RPBE predicts that the (001) surface plane of tetragonal ZrCuZn5 (P4/mmm) has an O adsorption energy (RPBE) of 0.29 eV, a *CO adsorption energy ΔE from RPBE of -0.99 eV and a ΔE(*O) − ΔE(*CO) (GGA-RPBE) of 1.28 eV.
RPBE gives the (101) surface of DyNiGe (Pnma) an O adsorption energy (RPBE) of -1.67 eV.
RPBE predicts that the (103) surface plane of MoSi2-type Zr2Pd (slab: large) has an O adsorption energy (RPBE) of -3.30 eV, a *CO adsorption energy ΔE from RPBE of -2.73 eV and a ΔE(*O) − ΔE(*CO) (GGA-RPBE) of -0.574 eV.
RPBE predicts that the (10-2) surface plane of monoclinic FeRh6Al3 (P2_1/m) has an O adsorption energy (RPBE) of -0.23 eV, a *CO adsorption energy ΔE from RPBE of -1.66 eV and a ΔE(*O) − ΔE(*CO) (GGA-RPBE) of 1.43 eV.
RPBE gives the (001) surface plane of tetragonal Pt4Cu3Sb (I4/mmm) an O adsorption energy (RPBE) of 1.57 eV, a *CO adsorption energy ΔE from RPBE of -0.91 eV and a ΔE(*O) − ΔE(*CO) (GGA-RPBE) of 2.476 eV.
RPBE predicts that the (0001) surface plane of rhombohedral Ce2NdNi9 (R-3m) has an O adsorption energy (RPBE) of -1.72 eV, a C adsorption energy (RPBE) of 1.44 eV and a RPBE adsorption energy difference E_ads(C) − E_ads(O) of 3.16 eV.
RPBE predicts that the (10-11) surface of BaAl2Ge2 (P-3m1) has an O adsorption energy (RPBE) of -0.331 eV.
RPBE gives the (001) surface plane of tetragonal Cu3Se2 (P-42_1m) an O adsorption energy (RPBE) of 2.28 eV.
RPBE gives the (001) surface plane of tetragonal LaCo2Ge2 (I4/mmm) an O adsorption energy (RPBE) of -0.81 eV.
RPBE predicts that the (121) surface plane of tetragonal PtS (platinum(II) sulfide) (P4_2/m) has an O adsorption energy (RPBE) of 1.57 eV, a *CO adsorption energy ΔE from RPBE of -1.50 eV and a ΔE(*O) − ΔE(*CO) (GGA-RPBE) of 3.07 eV.
RPBE predicts that the (0001) surface plane of hexagonal WIrB4 (P-6m2) has an O adsorption energy (RPBE) of 0.09 eV.
RPBE gives the (0001) surface plane of trigonal NaPt2Te3 (P-3m1) (slab: large) (remark: relaxed again to a c axis 11% longer than its try's) an O adsorption energy (RPBE) of 1.92 eV, a *CO adsorption energy ΔE from RPBE of -0.16 eV and a ΔE(*O) − ΔE(*CO) (GGA-RPBE) of 2.086 eV.